Simulation summary

alpha-quartz SiO2 (P3221), Mg on Si's site next to interstitial Li, charge -1, atom: O with 1 Si at 1.57 Å, 1 Li at 1.86 Å and 1 Mg at 1.95 Å, 1.9 Å from the defect by r²SCAN => net Bader charge on O in the ground state -1.60 e, change in O Bader charge relative to the perfect crystal 0.02 e
decomposition of surface-bound CH3CH2I to surface-bound CH3CHI and H on Mo(110) with 3.6 coadsorbed PF3 per nm², surface cell area 1.12 nm² by optB88-vdW//rev-vdW-DF2 (remark: not checked against measurements) => reaction energy at infinite separation of the adsorbed species 1.78 eV
dimerized Si(100) (2×1) with a monolayer of F, one on each dimer atom, surface F atom (bonded to Si, and to Al of the adsorbate; level with the adsorbate-free surface's top heavy atom) beside intact adsorbed AlMe2(OiPr), adsorption density 0.85 nm⁻² by HSE06 ΔSCF on r2SCAN+rVV10 geometries (remark: its lab check passed, but had no case like this; at best metastable, as a reacted form is lower) => F 1s binding energy (referenced to the vacuum level of the adsorbate-free surface, calibrated to one measured line) 693.14 eV
conversion of Ru(acac)2(CO)2* to co-adsorbed Ru(CH3C(O)CHC(CH2)O)(acac)(CO)2* and H* on Ru(0001) covered beforehand with 5.7 CO per nm², 1.59 nm² cell, acac: acetylacetonate by rev-vdW-DF2 (remark: this method missed its lab check on clean surfaces' barriers; any barrier to entering the layer is left out) => transition-state energy relative to the gas-phase reactant -2.94 eV
InAlP2:Be (P-4m2, [Be] = 3.4×10²⁰ cm⁻³, 3.12% of In sites), ordered alloy phase, periodic dopants in the neutral charge state, undoped r2SCAN lattice vectors, spin-orbit effects omitted by TASK on r2SCAN geometries (remark: the same calculation in HSE06 missed its lab check) => m*h,opt of the undoped host at matched carrier density with jellium compensation 0.581 m_0, bare plasma frequency ωp of the pristine host at equal hole density in a uniform neutralising background 0.898 eV
diffusion of the pair of substitutional Co and a vacancy on Si sites in bulk C11b WSi2 by r²SCAN (remark: not checked against measurements) => migration energy barrier 0.51 eV
MgO, S_{O}, charge +3, spin 1/2, about C1 symmetry, nucleus: O with 6 Mg at 2.07 to 2.14 Å, 5.51 Å from the atom with the most spin by PBEsol on HSE06 geometries (remark: this charge is never the stable one) => a_iso(¹⁷O) -1.19 MHz, ¹⁷O dipolar hyperfine coupling T (A∥ = a_iso + 2T) -4.53 MHz, ¹⁷O NQCC -0.65 MHz, N↑ − N↓ in the atom's Voronoi cell 0.028 electrons
hydroxylated wurtzite ZnO(0001) (5.6 bridging OH/nm²), O atom (bonded to H and C, and to Zn of the surface; donating an H bond to O) of intact adsorbed hexafluoroacetylacetone (enol), adsorption density 0.92 nm⁻² by r2SCAN+rVV10 (remark: the slab has an unscreened polarization field; a bond of the surface opens) => d_O-H 0.99 angstrom, d_O-C 1.47 angstrom, O–Zn bond length to the surface 2.18 angstrom, H···O distance of the donated hydrogen bond 1.96 angstrom, height z (z = 0 at the top heavy atom of the adsorbate-free surface) 0.4 angstrom
Ni (Fm-3m) by PBEsol (remark: not checked against measurements) => bulk Sharvin conductance per unit area in the [111] direction at 300 K 1.82 ×10¹⁵ S/m²
AlN, O_{N}–Y_{Al} pair, charge 0, spin 1/2, about C1 symmetry, nucleus: Al with 4 N at 1.85 to 1.90 Å, 5.37 Å from the atom with the most spin by PBEsol on HSE06 geometries (remark: this charge is never the stable one) => ²⁷Al quadrupolar coupling constant -2.03 MHz, N↑ − N↓ in the atom's Voronoi cell 0.005 electrons
bare Ag(111), ordered monolayer of the thiol C6HF5S (R-SH → RS* + ½ H2, R = pentafluorophenyl), 2.78 molecules per nm², 1 per cell by rev-vdW-DF2 (remark: without the metal adatoms that real thiolates bind) => mean molecule–substrate bond count 2 per molecule, mean d(S_mol–Ag_surf) 2.53 angstrom
HfZrO4 (Cmmm), K_{Hf} by DD-RSH-CAM => nearest-neighbour distance dNN of K (neighbour: O), charge -3 2.34 angstrom, off-center distance of the K dopant, charge state -3 0.04 angstrom
bare NiAl(110) surface, ordered monolayer of the alkyne C14H26 (R-C≡CH → RCC* + ½ H2, R = dodecyl), molecular coverage 4.33 nm⁻², 1 per periodic cell by rev-vdW-DF2 (remark: this kind of calculation missed its lab check; such tilts were far too large) => tail-group tilt (from surface normal) 37 degrees
2H-MoS2, Re_{Mo}–Se_{S} pair, 2H structure, lattice parameters fixed at measured values, net charge -1 by r²SCAN (remark: such values missed their lab check, which had only other elements) => initial-state chemical shift of the molybdenum 3d binding energy for one atom 4.0 Å from the centre of the defect, referenced to the perfect lattice -0.29 eV, initial-state chemical shift of the sulfur 2p binding energy for one atom 4.1 Å from the centre of the defect, referenced to the perfect lattice -0.24 eV, S 2p ΔBE (initial state, defective minus perfect crystal, 2-atom average at 4.2 Å from the defect center) -0.34 eV, initial-state chemical shift of the sulfur 2p binding energy for one atom 4.8 Å from the centre of the defect, referenced to the perfect lattice -0.36 eV, initial-state chemical shift of the molybdenum 3d binding energy for one atom 5.3 Å from the centre of the defect, referenced to the perfect lattice -0.48 eV
bare Ti(0001) surface, ordered monolayer of the amine C12H27N (R-NH2 → RNH2*, R = dodecyl), molecular coverage 5.39 nm⁻², 2 per periodic cell by rev-vdW-DF2 (remark: not checked against measurements; r2SCAN+rVV10's magnetism here may be an artefact; without spin, though the layer may be magnetic) => ΔE_rxn per molecule (vs uncoated surface + gas, negative if favourable) -1.87 eV, energy change per unit area on reaction of the gas with the uncoated surface (negative if energy is released) -10.1 eV/nm²
clean monoclinic HfO2(001) surface, surface O atom (bonded to 3 Hf; 2.7 Å below the adsorbate-free surface's top heavy atom; one of 2 alike) beside intact adsorbed CHF3, adsorption density 0.95 nm⁻² by HSE06 ΔSCF on r2SCAN+rVV10 geometries (remark: its lab check passed, but had no case like this; the surface is metastable, as it has a lower form; a bond of the surface opens) => O 1s binding energy (referenced to the vacuum level of the adsorbate-free surface, calibrated to one measured line) 535.96 eV, O 1s binding energy shift relative to the substrate peak -0.08 eV